Computed values

We ran BLYP on a neutral native cadmium interstitial in Cd$_{4}$SSe$_{3}$ in Pm, No. 6 (32-atom host supercell) and found that its net spin magnetic moment per cell is 0.001 μ_B and its largest local spin magnetic moment μ$_{spin}$ is 0.000 μ_B. When a neutral molybdenum-on-tungsten antisite (site 1 of 3) in MoW$_{7}$ in R$\bar{3}$m, No. 166 (32-atom host supercell) is calculated with HSE06 hybrid DFT, the density of states within about 0.4 eV of the Fermi energy is 0.341 states/eV per atom. We ran r²SCAN+SOC on a neutral lanthanum-on-silver antisite (4-fold site) in InZn$_{4}$Ag$_{3}$La$_{2}$ in P$\bar{4}$m2, No. 115 (30-atom supercell, elemental reference states) and found that its ΔE$_{f}$ is 0.77 eV. We ran vdW-DF-cx on lanthanum substituting for strontium in PdSrSb in I4$_{1}$md, No. 109 (substitution level 1/10) and found that its density of states within about 0.4 eV of the Fermi energy is 0.442 states/eV per atom. When Be substituting for Al in WAlO4 in C2/m (1 in 6) is calculated with MS1 (remark: doubtful: it includes the strain energy of another functional's geometry), the substitution energy E$_{sub}$ is 2.96 eV. We ran r2SCAN meta-GGA on selenium substituting for silicon in ZnSiO$_{3}$ (zinc metasilicate) in Ibam, No. 72 (substitution level 1/8) and found that its calculated widest DOS gap near the Fermi level E$_{F}$ is 4.111 eV and its calculated HOMO-LUMO energy gap ΔE$_{HL}$ is 4.111 eV. When Pb$_{5}$S$_{2}$Se$_{3}$ in Immm, No. 71 is calculated with HSE06 hybrid DFT, the calculated widest DOS gap near the Fermi level E$_{F}$ is 0.813 eV and the calculated HOMO-LUMO energy gap ΔE$_{HL}$ is 0.813 eV. When Sb substituting for Pt in fluorite-type PtSn2 in Fm-3m (1 in 8) is calculated with SCAN (remark: doubtful), the density of states within about 0.4 eV of the Fermi energy is 0.437 states/eV per atom. We ran r2SCAN meta-GGA on the (100) surface plane of Ni$_{5}$Pd$_{2}$Pt$_{2}$ in C2/m, No. 12 (10.4 Å thin film) and found that its density of states within about 0.2 eV of the Fermi energy is 0.953 states/eV per atom, its spin polarization near the Fermi level is -69.05 % and its largest local spin magnetic moment μ$_{spin}$ is 1.022 μ_B. We ran HSE06 hybrid DFT on the neutral strontium vacancy in NiPtSr$_{2}$O$_{6}$ in R$\bar{3}$, No. 148 (40-atom supercell, elemental reference states) (remark: doubtful: it includes the strain energy of another functional's geometry) and found that its ΔE$_{f}$ is 10.04 eV. We ran r²SCAN+rVV10 on arsenic substituting for oxygen in double perovskite La$_{2}$MgGeO$_{6}$ (substitution level 1/18) and found that its substitution energy E$_{sub}$ is 8.26 eV. We ran r2SCAN meta-GGA on Sn$_{7}$LiRh$_{4}$ in C2/m, No. 12 (pair in the close arrangement) and found that its density of states within about 0.4 eV of the Fermi energy is 0.431 states/eV per atom. We ran DFT (PBEsol) on Al$_{3}$Mo$_{5}$ in C2/c, No. 15 and found that its a-axis lattice constant is 11.04 Å, its b-axis lattice constant is 9.868 Å and its c is 4.944 Å. When the (100) surface plane of PtTi$_{2}$ in I4/mmm, No. 139 (11.0 Å thin film) is calculated with HSE06 hybrid DFT, the electron work function is 3.74 eV. When the neutral tin vacancy in SnZnNbTi in Pmmm, No. 47 (32-atom host supercell) is calculated with r2SCAN meta-GGA, the average outward displacement of the defect's nearest neighbors is -0.069 Å and the maximum atomic displacement in the host lattice is 0.084 Å. When a Rb4KF5(100) slab in I4/mmm, tetragonal (7.9 Å thick film) is calculated with HSE06 hybrid DFT, the calculated electronic band gap is 6.08 eV.